First-principles data

initially bare Si(100), with buckled dimers (p(2×2)), then modified (added H: 10.2 per nm²), recoil ejection of H from the surface, kick along the outward normal to the H atom, which has 1 H-Si bond to the surface and is outermost, 1.18 nm² cell at 0 K
functional: r2SCAN meta-GGA
pre-kick H-Si surface-attachment bond length: 1.49 Å
q_Bader of the kicked H (before the kick): -0.61 e